crystal	space group	method	result
ScCuSrS<sub>3</sub>	C2/m, monoclinic	r²SCAN	3d orbital population per Cu atom (occupied states) 9.8; DOS-weighted average of E − E<sub>VBM</sub> over occupied Cu 3d states -1.77 eV; 3d orbital population per Sc atom (occupied states) 1.6; 3p orbital population per S atom (occupied states) 5.1; DOS-weighted average of E − E<sub>VBM</sub> over occupied S 3p states -3.35 eV
YTi(PO4)2	C2	r2SCAN+U	mean local plus induced spin moment per Ti atom 1 Bohr magnetons
LaSi<sub>10</sub>	P6<sub>3</sub>/mmc, hexagonal	r²SCAN	CIE 1976 lightness 86; a* (CIELAB colour) -1; b* 2; C* 2
CoLa<sub>2</sub>GeO<sub>6</sub>	R-3, rhombohedral	r2SCAN+U	4s orbital population per Ge atom (occupied states) 0.6; DOS-weighted average of E − E<sub>VBM</sub> over occupied Ge 4s states -8.05 eV; 4p orbital population per Ge atom (occupied states) 0.9; DOS-weighted average of E − E<sub>VBM</sub> over occupied Ge 4p states -5.16 eV; 2p orbital population per O atom (occupied states) 4.9; DOS-weighted average of E − E<sub>VBM</sub> over occupied O 2p states -2.85 eV
MoLiFr<sub>2</sub>I<sub>6</sub>	Fm-3m, cubic	r2SCAN+U+rVV10	abs(m<sub>spin</sub>) on Mo (SOC) 2.55 Bohr magnetons
VTiSe<sub>3</sub>	R-3, rhombohedral	r²SCAN	maximum sphere-projected spin moment 2.13 Bohr magnetons
Sn<sub>4</sub>Cu<sub>3</sub>NiLa<sub>2</sub>	P-4m2, tetragonal	r²SCAN	avg. Bader vol. (La) 23.3 Å^3; avg. Bader vol. (Ni) 16.8 Å^3; avg. Bader vol. (Cu) 16.9 Å^3; avg. Bader vol. (Sn) 24.5 Å^3
LaPt2As2	P4/nmm	r²SCAN	electronic density of states N(E<sub>F</sub>) with SO coupling 0.28 per eV per atom